First-principles data

r2SCAN run on NeRh34S30 (Pm-3m), no spin finished: E_f = -0.51 eV per atom
PBEsol run on GeSi₂O₆(111̄) (C2/c) finished: specific surface energy = 0.54 J/m²
r2SCAN run on Cu₂CdGeTe₂S₂ (C2) finished: calculated density = 5.48 g/cm^3, formation energy with respect to competing phases = 41 meV/atom, atomisation energy per atom = 3.24 eV per atom
r²SCAN+rVV10 run on CuBC4N4 (P-43m), (111) surface (remark: may be polar) finished: specific surface energy = 0.48 J/m²
r²SCAN+rVV10 run on Tl₂Cu₂Hf₃Se₈(201̄) (C2/m) finished: valence band maximum below the vacuum level = 4.32 eV
r2SCAN run on Zr₃Sn₄Sb₂(001) (C2) finished: r²SCAN ΔE_ads(F) = -1.996 eV
r2SCAN run on TlNi₃S₃(0001) (R3̄), spin-restricted finished: work function φ = 3.17 eV
r2SCAN run on HfNbC (Pmn2₁) finished: shear elastic modulus = 109 GPa, Young's modulus = 278 GPa
r2SCAN run on orthorhombic Sc₂Mo₃O₁₂ finished: calculated bandgap = 4.05 eV
r2SCAN run on Zr₃ZnGa₃(201̄) (C2/m) finished: work function φ = 3.41 eV
optB86b-vdW run on SnS₃ (P2₁/m) finished: calculated density = 3.71 g/cm^3, formation energy with respect to competing phases = 103 meV/atom
RPA, on RPBE's structures run on SrMg2In2 (I4/mmm), (112) surface, sites: 1 finished: adsorption energy ΔE_ads of Cl at the random-phase approximation (RPA) level = -2.54 eV, adsorption energy of OH in the random phase approximation = -2.12 eV, RPA adsorption energy of Cl relative to that of OH = -0.43 eV
r2SCAN run on Y₆C₃I₂ (C2/m) finished: maximum on-site magnetic moment = 0.05 μB, magnetic polarization J = 0.00 T, absolute value of the spin polarization at EF = 0.00 %, ferromagnetic stabilization energy relative to the lowest competing magnetic order = -8 meV per magnetic atom
r2SCAN run on Sc₆Ru₅ (Immm) finished: calculated density = 6.62 g/cm^3, formation energy with respect to competing phases = 67 meV/atom, atomisation energy per atom = 5.56 eV per atom, density of states at the Fermi energy = 0.60 per eV per atom
r2SCAN run on Hf₅Si₃(112̄2) (P6₃/mcm) finished: work function φ = 3.83 eV
r²SCAN+rVV10 run on CaPbTe₂ (Fd3̄m) finished: magnetic moment per atom = 0.00 Bohr magnetons per atom